GaIn2Se3 (space group C2/m), ε_biax = -4.5% in the (001) plane, all other strains zero / PBE+D3(BJ) / mean nearest-neighbor separation: 2.533 Å / minimum first-shell coordination distance d_min of In: 2.575 Å / maximum distance from In to its first-shell neighbors: 2.696 Å
AlGa2P3 (space group Cc), +2.25% [001] uniaxial strain, lateral dimensions fixed / DFT (PBEsol) / mean nearest-neighbor separation: 2.369 Å / minimum first-shell coordination distance d_min of P: 2.367 Å / maximum distance from P to its first-shell neighbors: 2.393 Å
BaB2ZrO6 (space group R-3), ε_biax = +2% in the (0001) plane, all other strains zero / DFT (PBEsol) / mean nearest-neighbor separation: 1.604 Å / minimum first-shell coordination distance d_min of O: 1.384 Å / maximum distance from O to its first-shell neighbors: 1.384 Å
Al2Ni3Sb2 (space group Cm), strained +3.6% in shear between [001] and [010] / DFT (PBE) / mean nearest-neighbor separation: 2.494 Å / minimum first-shell coordination distance d_min of Al: 2.458 Å / maximum distance from Al to its first-shell neighbors: 3.185 Å